Q: What does DFT (r2SCAN) give for half-Heusler TiIrSb (F-43m)?
A: The length of lattice vector a is 6.140 Å, the density ρ is 10.38 g/cm^3, the avg. NN distance rNN is 2.659 Å and the mean interatomic distance between iridium and its 8 nearest neighbouring atoms is 2.659 Å.

Q: What does PBE+D3(BJ) give for a freestanding sheet of Sn₄S₃Se₅ (#6) (2L)?
A: The calculated band-gap energy is 0.76 eV.

Task: estimate the DFT (PBEsol) result for Pb₂ZrTiO₆ (010) (#38) (8.0 Å thick film).
Answer: CBM depth below vacuum 2.75 eV

Task: estimate the DFT (PBEsol) result for PtPd₂Ni₃Si₃ (010) (#38) (5.2 Å thick film).
Answer: avg. NN distance rNN 2.314 Å, film thickness t from the outermost nuclear positions 3.883 Å and shortest nearest-neighbor distance 2.270 Å